Task: estimate the DFT (PBEsol) result for trigonal Nb10Pb7 (space group P-31m) (remark: without LO-TO splitting).
Answer: top optical phonon 235 cm-1